crystal & space group & system & method & result \\
\hline
monoclinic BaSrBi$_{4}$S$_{12}$ & No. 12 & - & hybrid DFT (HSE06) & ΔH$_{f}$ -0.30 eV per atom \\
Ir3Pt & I4/mmm & neutral Ir vacancy (site 2 of 2), 32-atom cell & DFT (r2SCAN) & average displacement of first-nearest-neighbor atoms away from the defect site -0.021 Å; largest displacement of a host atom 0.071 Å \\
tetragonal Al$_{4}$Si & No. 87 & - & hybrid DFT (HSE06) & density of electronic states g(E) within roughly 0.2 eV on either side of the Fermi level 0.348 states/eV per atom \\
orthorhombic Ti$_{2}$Cu$_{3}$Al$_{3}$ & No. 47 & Al-site Sn (Sn$_{\mathrm{Al}}$) (site 2 of 3), 1 in 12 & DFT (PBEsol) & ΔE$_{sub}$ -0.07 eV \\